First-principles data

At the r²SCAN+rVV10 level, the reaction AsH2C(CH3)3(g) → AsHC(CH3)3* + H* (dissociative adsorption; AsHC(CH3)3 goes to the Si atom and H to the Ge atom) at the two atoms of one dimer (bare Si and bare Ge) on Si(001)-(2×1):H surface, apart from the reacting sites (2.36 nm² surface cell) shows an As-Si bond length of the newly formed bond in the product of 2.38 Å and a H-Ge bond length of the newly formed bond in the product of 1.54 Å. At the r²SCAN+rVV10 level, the reaction AsH3(g) + H* → AsH2* + H2(g) (exchange with a surface group; the two bonds swap partners) at a surface Si atom on Si(001)-(2×1):H (2.36 nm² surface cell) shows an As-Si bond length of the newly formed bond in the product of 2.38 Å. According to r²SCAN+rVV10, the reaction AsH3(g) → AsH2* + H* (dissociative adsorption) at the two atoms of one dimer (bare Si and bare Si) on clean Si(001)-(2×1) with one Sn atom in the nearest equivalent top-layer site not bonded to the reaction site (2.36 nm² surface cell) has an As-Si bond length of the newly formed bond in the product of 2.38 Å and a H-Si bond length of the newly formed bond in the product of 1.49 Å.